{"formula": "diffusion of subsurface N toward the Mo(111) surface", "case": "absorbed N (up to 2.15 Å deep) to adsorbed, each in its lowest-energy site, 1.9 atoms/nm²", "xc": "rev-vdW-DF2", "overall classical barrier height (ZPE excluded) [eV]": 1.36, "zero-point energy correction to the barrier [eV]": -0.02, "pre-exponential factor k0 of the rate coefficient at 300 °C [s⁻¹]": 6.7e+12}
{"formula": "hydroxylated monoclinic HfO2(-111), with 2.3 terminal OH, 2.3 bridging OH and 2.3 H2O per nm²", "case": "etch step *Hf + *OH + HF(g) + H2O(g) → *Hf-F + H2O(g) + H2O(g) (HF turning OH into H2O, with H2O as the proton's relay), 1.31 nm² cell", "xc": "HSE06-D3(BJ)//r²SCAN+rVV10", "remark": "not checked against measurements; a better way to the gas may need less; no saddle was found; the barrier from the intact adsorbed state is unknown", "overall activation energy with desorption included, taken as the largest climb from any state to a later one [eV]": 1.82}
{"formula": "Ru(0001) with 1.0 Br/nm² on the terrace", "case": "etch step *RuBr + *Br → RuBr2(g) (the Ru is an adatom, and takes Br from the terrace), 1.01 nm² surface cell", "xc": "r²SCAN+rVV10", "remark": "not checked against measurements; a higher saddle may lie on the way; the open-shell product is less sure", "overall activation energy with desorption included, taken as the largest climb from any state to a later one [eV]": 5.34}
{"formula": "inward transport of oxygen atoms at the (111)-oriented copper surface", "case": "oxygen at 2.0 atoms per nm², moving from its lowest energy minimum at depths up to 2.15 Å to its lowest at depths of 2.15 to 4.3 Å", "xc": "rev-vdW-DF2", "overall classical barrier height (ZPE excluded) [eV]": 1.15, "zero-point energy correction to the barrier [eV]": 0.01, "pre-exponential factor k0 of the rate coefficient at 300 °C [s⁻¹]": 4.3e+12}